| Crystal | Symmetry | Method | Remark | Formation energy from the elements [eV/atom] |
|---|---|---|---|---|
| Sn3Ag2CuSb3 | R3 | rVV10 | doubtful: it relaxed to a cell whose proportions differ from the given one's by over 8% | 0.10 |
| Zn2Cd4BeMgTe8 | Cm | MACE-MPA-0 (machine-learned potential) | - | -0.49 |
| Cs2Ni3Te4 | Fmmm | PBEsol | doubtful: two programs disagree under PBEsol | -0.46 |
| ordered CdSe0.5Te0.5 | Pmc2_1 | vdW-DF3-opt1 | doubtful: it includes the strain energy of another functional's geometry | -0.47 |
| Mg3CdHg4Se8 | C2 | PET-OMat-S (machine-learned potential) | doubtful: it relaxed to a cell whose proportions differ from the given one's by over 8% | -0.59 |
| ordered ZnGa2Se0.5S3.5 | Pm | rev-vdW-DF2 | - | -0.68 |
| Sc8ZrN6 | R-3 | r2SCAN+SOC | doubtful: it includes the strain energy of another functional's geometry | -1.75 |
| Pb3In3Cu4Ti6 | Amm2 | HSE06 | - | -0.05 |
| MoFr2OCl5 | I4mm | HSE06 | - | -1.70 |
| Mo2AsS2 | P21/m | r2SCAN | - | -0.69 |
| CsFrTeCl6 | F-43m | PET-MAD-S 1.6 (machine-learned potential) | - | -1.56 |
| Cu2LuLaO5 | Cm | WC | doubtful: it includes the strain energy of another functional's geometry | -2.30 |
| TiNi2Te3 | P21/m | r2SCAN+D3(BJ) | - | -0.52 |
| Bi2In3Sr2 | C2/m | r2SCAN | doubtful: it includes the strain energy of another functional's geometry | -0.51 |
| Ta2Nb | P-3m1 | HSE06 | doubtful: it includes the strain energy of another functional's geometry | -0.01 |
| Sc3As2S | Immm | r2SCAN | - | -1.83 |
| SnHg3S4 | I-42m | r2SCAN | - | -0.19 |
| ordered Hf0.25Ti0.75O2 | Immm | SevenNet-l3i5 (machine-learned potential) | - | -3.13 |
| AlMg2NaS4 | I-42m | PET-MAD-S 1.6 (machine-learned potential) | - | -1.55 |
| V3Nb3C4 | Amm2 | HSE06 | - | -0.25 |
| Ni3Fe2Mn2 | R3m | rVV10 | doubtful: it includes the strain energy of another functional's geometry | 0.13 |
| In2ZnN | Cmcm | PET-MAD-S 1.6 (machine-learned potential) | - | 0.21 |
| Sc3S4 | Cmmm | HSE06 | doubtful: it includes the strain energy of another functional's geometry | -2.14 |
| MoTa2Si2C5 | P3m1 | PBEsol | - | 0.17 |